{"formula": "CFeMgRh₂", "sg": "#123", "xc": "r2SCAN", "states at the Fermi level [per eV per atom]": 0.83}
{"formula": "F₆MgPbZn", "sg": "#163", "xc": "r2SCAN", "formation energy [eV per atom]": -2.98}
{"formula": "AgAl7", "sg": "R-3m", "xc": "r2SCAN", "elastic constant (C11) [GPa]": 150, "elastic constant (C12) [GPa]": 66.7, "elastic constant (C13) [GPa]": 69.9, "elastic constant (C33) [GPa]": 154, "elastic constant (C44) [GPa]": 43.5, "elastic constant (C14) [GPa]": 1.2}
{"formula": "Br₄I₂OsTl₂", "sg": "#12", "xc": "r2SCAN+rVV10", "mean Bader basin volume (Tl) [Å³]": 30.6, "mean Bader basin volume (Os) [Å³]": 16.1, "mean Bader basin volume (I) [Å³]": 39.2, "mean Bader basin volume (Br) [Å³]": 32.1}
{"formula": "Zr2NiC", "sg": "Cmcm", "xc": "r2SCAN", "interband ε2 (0.5 eV)": 36, "interband ε2 (0.75 eV)": 25, "interband ε2 (1 eV)": 18, "interband ε2 (1.25 eV)": 18, "interband ε2 (1.5 eV)": 17, "interband ε2 (2 eV)": 20}
{"formula": "MnGa₂O₄ (manganese gallate)", "sg": "#82", "xc": "r2SCAN + SOC", "magnetic anisotropy constant [MJ/m³]": 0.049, "magnetic anisotropy energy [meV per magnetic atom]": 0.029, "expt.": "MnGa2O4 (spinel, Fd-3m): magnetic anisotropy constant -0.0041 MJ/m³ (antiferromagnetic state, derived from spin-reorientation field)"}
{"formula": "ordered RbMg₀.₅Cd₀.₅Cl₃", "sg": "#166", "xc": "r2SCAN+rVV10", "field gradient Vzz (Cd) [×10²¹ V/m²]": -1.03, "field gradient's asymmetry (Cd)": 0.00}
{"formula": "C14H18N2O5Zn", "sg": "C2/c", "xc": "HSE06", "calculated band gap [eV]": 3.49}